Computed values

CaMgAuIn [Cmc21] by r²SCAN → electronic density of states N(EF) with SO coupling 0.41 per eV per atom
TiCuSb [I4/mmm, No. 139] by r²SCAN → electronic density of states N(EF) with SO coupling 0.51 per eV per atom
TaNb5Ru6 [Immm] by r²SCAN → electronic density of states N(EF) with SO coupling 0.63 per eV per atom, cohesion energy calculated with SO coupling 6.66 eV per atom
TaRuRhIr [Pmmm] by r²SCAN → electronic density of states N(EF) with SO coupling 0.70 per eV per atom, cohesion energy calculated with SO coupling 6.88 eV per atom
CrPd2Pt [I-4m2, No. 119] by r²SCAN → electronic density of states N(EF) with SO coupling 0.87 per eV per atom
BaNp2S4 [Cmcm, No. 63] by r2SCAN+rVV10 → electronic density of states N(EF) with SO coupling 0.15 per eV per atom
FePdPt2 [R3m, No. 160] by r²SCAN → electronic density of states N(EF) with SO coupling 0.77 per eV per atom
FePt6Zn5 [Immm, No. 71] by r²SCAN → electronic density of states N(EF) with SO coupling 0.26 per eV per atom, cohesion energy calculated with SO coupling 4.11 eV per atom